Simulation summary

1. ordered Sr0.5Ca0.5As (P-62m), electrons in the conduction band: HSE06 + spin-orbit coupling peak relaxation-time-normalized power factor at 300 K 45 ×10¹⁰ W/(m K² s), peak relaxation-time-normalized power factor at 600 K 76 ×10¹⁰ W/(m K² s), peak relaxation-time-normalized power factor at 900 K 100 ×10¹⁰ W/(m K² s)
2. anti-bixbyite Zn3N2, hole carriers: r2SCAN + spin-orbit coupling (remark: The undoped crystal's own electrons and holes change the coefficient by 10 μV/K or more up to 10¹⁹ per cm³ at 300 K, up to 10²⁰ at 600 K and up to 10²⁰ at 900 K, and the second set's often at heavier doping and lower temperature too. Those values, of which some even have their sign reversed, hang on the gap, and on giving electrons and holes the same relaxation time. r2SCAN usually makes a gap too narrow. HSE06 gives these bands a gap of 0.93 eV) peak relaxation-time-normalized power factor at 300 K 19 ×10¹⁰ W/(m K² s), peak relaxation-time-normalized power factor at 600 K 48 ×10¹⁰ W/(m K² s), peak relaxation-time-normalized power factor at 900 K 72 ×10¹⁰ W/(m K² s)
3. BaY2PdO5 (P4/mbm), electrons: HSE06 + spin-orbit coupling peak relaxation-time-normalized power factor at 300 K 18 ×10¹⁰ W/(m K² s), peak relaxation-time-normalized power factor at 600 K 24 ×10¹⁰ W/(m K² s), peak relaxation-time-normalized power factor at 900 K 24 ×10¹⁰ W/(m K² s)
4. BaGe7P12 (R-3), hole carriers: r2SCAN + spin-orbit coupling (remark: The undoped crystal's own electrons and holes change the coefficient by 10 μV/K or more up to 10¹⁸ per cm³ at 900 K, and the second set's often at heavier doping and lower temperature too. Those values hang on the gap, and on giving electrons and holes the same relaxation time. r2SCAN usually makes a gap too narrow. HSE06 gives these bands a gap of 1.62 eV) peak relaxation-time-normalized power factor at 300 K 11 ×10¹⁰ W/(m K² s), peak relaxation-time-normalized power factor at 600 K 28 ×10¹⁰ W/(m K² s), peak relaxation-time-normalized power factor at 900 K 38 ×10¹⁰ W/(m K² s)
5. Bi2GeSe4 (R-3m), holes: r2SCAN + spin-orbit coupling (remark: The undoped crystal's own electrons and holes change the coefficient by 10 μV/K or more up to 10¹⁹ per cm³ at 600 K and up to 10²⁰ at 900 K, and the second set's often at heavier doping and lower temperature too. Those values hang on the gap, and on giving electrons and holes the same relaxation time. r2SCAN usually makes a gap too narrow. HSE06 gives these bands a gap of 0.33 eV) maximum power factor per unit relaxation time (PF/τ) for Seebeck magnitudes ≥ 100 μV/K at 300 K 27 ×10¹⁰ W/(m K² s)
6. ZnAl2O4 spinel (Fd-3m), electrons: HSE06 + spin-orbit coupling peak relaxation-time-normalized power factor at 300 K 2.5 ×10¹⁰ W/(m K² s), peak relaxation-time-normalized power factor at 600 K 7.0 ×10¹⁰ W/(m K² s), peak relaxation-time-normalized power factor at 900 K 13 ×10¹⁰ W/(m K² s)
7. Ruddlesden–Popper NaLaTiO4, hole carriers: HSE06 + spin-orbit coupling (remark: The holes are so heavy that they may hop rather than move in bands, which the calculation assumes) peak relaxation-time-normalized power factor at 300 K 17 ×10¹⁰ W/(m K² s), peak relaxation-time-normalized power factor at 600 K 31 ×10¹⁰ W/(m K² s), peak relaxation-time-normalized power factor at 900 K 43 ×10¹⁰ W/(m K² s)
8. Li2VO2(PO4) (Pna21), electrons in the conduction band: r2SCAN + spin-orbit coupling (remark: The electrons are so heavy that they may hop rather than move in bands, which the calculation assumes) peak relaxation-time-normalized power factor at 300 K 5.8 ×10¹⁰ W/(m K² s), peak relaxation-time-normalized power factor at 600 K 5.5 ×10¹⁰ W/(m K² s), peak relaxation-time-normalized power factor at 900 K 4.8 ×10¹⁰ W/(m K² s)
9. BaO2 (Cmce), electrons in the conduction band: HSE06 + spin-orbit coupling peak relaxation-time-normalized power factor at 300 K 7.4 ×10¹⁰ W/(m K² s), peak relaxation-time-normalized power factor at 600 K 14 ×10¹⁰ W/(m K² s), peak relaxation-time-normalized power factor at 900 K 17 ×10¹⁰ W/(m K² s)
10. BaIn2P2 (P21/m), hole carriers: HSE06 + spin-orbit coupling peak relaxation-time-normalized power factor at 300 K 4.7 ×10¹⁰ W/(m K² s), peak relaxation-time-normalized power factor at 600 K 13 ×10¹⁰ W/(m K² s), peak relaxation-time-normalized power factor at 900 K 21 ×10¹⁰ W/(m K² s)
11. Ba3Ti3O6(BO3)2 (P-62m), hole carriers: HSE06 + spin-orbit coupling (remark: The holes are so heavy that they may hop rather than move in bands, which the calculation assumes) peak relaxation-time-normalized power factor at 300 K 15 ×10¹⁰ W/(m K² s), peak relaxation-time-normalized power factor at 600 K 26 ×10¹⁰ W/(m K² s), peak relaxation-time-normalized power factor at 900 K 32 ×10¹⁰ W/(m K² s)
12. Ba4Nb2WO12 (R3m), electrons: HSE06 + spin-orbit coupling maximum power factor per unit relaxation time (PF/τ) for Seebeck magnitudes ≥ 100 μV/K at 300 K 4.5 ×10¹⁰ W/(m K² s)